Simulation summary

trigonal BiPdSbO<sub>6</sub> (P312)
functional: r2SCAN
optical permittivity ε<sub>opt</sub>: 6.88
ionic dielectric constant ε<sub>ion</sub>: 16.3
real part of the refractive index: 2.62
birefringence Δn: 0.141
sub-bandgap reflectance: 0.201
electronic contribution to the polarizability: 18.8 Å³ per formula unit